Calculated properties

Mg4TeO7 in R3, no. 146 was studied in B1WC (remark: doubtful: it includes the strain energy of another functional's geometry), where its excess enthalpy over a mechanical mixture of Pa-3 MgO2 and Pa-3 MgTe2 equals 260.1 meV per atom.